DFT results

With r2SCAN+rVV10, we obtain for C11H12N2O3S (P-1, #2) a principal EFG component V_zz at the S site of 20.8 ×10²¹ V/m², an asymmetry parameter η of the S EFG tensor of 0.70, a S quadrupolar coupling constant C_Q (absolute value) of 34.9 MHz and a S NQR frequency ν_NQR (highest line) of 18.8 MHz.